DFT results

As2Mg4O [I4/mmm, #139] by r²SCAN shifted to the HSE06 gap => refractive index at 589 nm (across c) 3.11, refractive index at 589 nm (along c) 3.12
F6HgRa2 [Immm, #71] by r²SCAN shifted to the HSE06 gap => refractive index at 589 nm (along a) 1.62, refractive index at 589 nm (along b) 1.61, refractive index at 589 nm (along c) 1.62
Br5Os [P-1, #2] by r²SCAN+rVV10 shifted to the HSE06 gap => refractive index at 589 nm (at 24° from a) 3.05, refractive index at 589 nm (at 28° from c) 2.70, refractive index at 589 nm (at 50° from b) 2.94
FeO10Si4Sr [P4/ncc, #130] by r²SCAN+U shifted to the HSE06 gap => refractive index at 589 nm (across c) 1.62, refractive index at 589 nm (along c) 1.64
C5H4BrNO [Pna2_1, #33] by r²SCAN+rVV10 shifted to the HSE06 gap => refractive index at 589 nm (along a) 1.91, refractive index at 589 nm (along b) 2.00, refractive index at 589 nm (along c) 1.67
BiS6Sc2Tl3 [C2/m, #12] by r²SCAN shifted to the HSE06 gap with spin–orbit coupling => refractive index at 589 nm (at 16° from c) 3.82, refractive index at 589 nm (at 33° from a) 3.84, refractive index at 589 nm (along b) 3.85
Al4BaO8Sr [Imm2, #44] by r²SCAN shifted to the HSE06 gap => refractive index at 589 nm (along a) 1.68, refractive index at 589 nm (along b) 1.69, refractive index at 589 nm (along c) 1.67
Ba6O12Ru2Zn [C2/m, #12] by r²SCAN shifted to the HSE06 gap => refractive index at 589 nm (perpendicular to the ab plane) 2.33, refractive index at 589 nm (along b) 2.46, refractive index at 589 nm (along a) 2.47
PaRb2S6Sc2 [C2/m, #12] by r²SCAN+rVV10 shifted to the HSE06 gap => refractive index at 589 nm (along b) 2.07, refractive index at 589 nm (at 3° from a) 2.08, refractive index at 589 nm (nearly perpendicular to the ab plane) 2.10
CdK2Pb [Cmcm, #63] by r²SCAN shifted to the HSE06 gap => refractive index at 589 nm (along a) 2.11, refractive index at 589 nm (along b) 3.16, refractive index at 589 nm (along c) 3.16
Bi2CrSe6Tl3 [C2/m, #12] by r²SCAN+rVV10 shifted to the HSE06 gap => refractive index at 589 nm (at 30° from c) 4.60, refractive index at 589 nm (along b) 4.66, refractive index at 589 nm (at 47° from a) 4.70
As5Co5V4 [I-4, #82] by r²SCAN shifted to the HSE06 gap => refractive index at 589 nm (across c) 5.97, refractive index at 589 nm (along c) 5.85
CdHCl3 [P21/m] by r²SCAN+rVV10 shifted to the HSE06 gap => refractive index at 589 nm (at 27° from a) 1.75, refractive index at 589 nm (along b) 1.79, refractive index at 589 nm (at 33° from c) 1.88
MnNbO6Zn2 [P1, #1] by r²SCAN+U shifted to the HSE06 gap => refractive index at 589 nm (at 57° from a) 2.20, refractive index at 589 nm (at 12° from c) 2.35, refractive index at 589 nm (at 31° from b) 2.39
C12H14N2O2S4 [P2_1/c, #14] by r²SCAN+rVV10 shifted to the HSE06 gap => refractive index at 589 nm (along b) 1.82, refractive index at 589 nm (at 29° from a) 1.89, refractive index at 589 nm (at 41° from c) 4.30
LiNbO2 [R3m, #160] by r²SCAN shifted to the HSE06 gap => refractive index at 589 nm (across c) 3.46, refractive index at 589 nm (along c) 2.17
GeNiO3 [Pmma, #51] by r²SCAN+U shifted to the HSE06 gap => refractive index at 589 nm (along a) 1.93, refractive index at 589 nm (along b) 1.97, refractive index at 589 nm (along c) 1.97
As4Ca2Li4Th [Immm, #71] by r²SCAN shifted to the HSE06 gap => refractive index at 589 nm (along a) 3.81, refractive index at 589 nm (along b) 3.44, refractive index at 589 nm (along c) 3.85
AlO6OsSr [P312, #149] by r²SCAN shifted to the HSE06 gap => refractive index at 589 nm (across c) 2.21, refractive index at 589 nm (along c) 2.45
CaO6OsTi [C2, #5] by r²SCAN shifted to the HSE06 gap => refractive index at 589 nm (at 43° from a) 1.98, refractive index at 589 nm (along b) 2.05, refractive index at 589 nm (at 16° from c) 2.68
RbLi6NpO6 [R-3m] by r²SCAN shifted to the HSE06 gap => refractive index at 589 nm (across c) 1.85, refractive index at 589 nm (along c) 1.79
O7TaY3 [P1, #1] by r²SCAN shifted to the HSE06 gap => refractive index at 589 nm (at 17° from c) 1.97, refractive index at 589 nm (at 45° from b) 2.03, refractive index at 589 nm (at 10° from a) 2.04
AgFrO [I4/mmm, #139] by r²SCAN+rVV10 shifted to the HSE06 gap => refractive index at 589 nm (across c) 2.15, refractive index at 589 nm (along c) 1.98
CaBi2O(PO4)2 [Pnma] by r²SCAN shifted to the HSE06 gap => refractive index at 589 nm (along a) 1.99, refractive index at 589 nm (along b) 1.98, refractive index at 589 nm (along c) 1.91
CrKO3Rb [P-1, #2] by r²SCAN+U shifted to the HSE06 gap => refractive index at 589 nm (at 26° from b) 1.76, refractive index at 589 nm (at 39° from c) 1.90, refractive index at 589 nm (at 32° from a) 1.92
I5KSn2 [I4/mcm, #140] by r²SCAN+rVV10 shifted to the HSE06 gap => refractive index at 589 nm (across c) 2.87, refractive index at 589 nm (along c) 2.65
BHK2O3 [Pnma, #62] by r²SCAN shifted to the HSE06 gap => refractive index at 589 nm (along a) 1.55, refractive index at 589 nm (along b) 1.50, refractive index at 589 nm (along c) 1.55
BiIO6Pb [P312, #149] by r²SCAN shifted to the HSE06 gap => refractive index at 589 nm (across c) 2.30, refractive index at 589 nm (along c) 2.14
PbFe2(SeO3)4 [P1] by r²SCAN+U shifted to the HSE06 gap => refractive index at 589 nm (at 21° from b) 2.02, refractive index at 589 nm (at 11° from c) 2.12, refractive index at 589 nm (at 11° from a) 2.15
stannite-type Cu2MgS4Sn by r²SCAN shifted to the HSE06 gap => refractive index at 589 nm (across c) 2.78, refractive index at 589 nm (along c) 3.00
C14H7Cl2FN2O3 [P-1, #2] by r²SCAN+rVV10 shifted to the HSE06 gap => refractive index at 589 nm (at 56° from a) 1.71, refractive index at 589 nm (at 37° from c) 1.90, refractive index at 589 nm (at 38° from b) 2.06
Cs2TlAg3Cl6 [P4/mmm] by r²SCAN+rVV10 shifted to the HSE06 gap => refractive index at 589 nm (across c) 1.85, refractive index at 589 nm (along c) 1.86